Calculated properties

Calculations on neutral antisite Ta on the Nb sublattice (Ta_Nb) (site 2 of 5) in Nb14SnTa (P4/mmm, tetragonal) (supercell of 32 atoms) with r²SCAN yield an average DOS within approximately ±0.4 eV of the Fermi level of 1.093 states/eV per atom.
Calculations on a Ca substitutional on Sr (Ca_Sr) in Al3SnSr2 (R-3m, rhombohedral) (sublattice concentration 1/8) with r²SCAN+D3(BJ) yield an average DOS within approximately ±0.4 eV of the Fermi level of 0.386 states/eV per atom.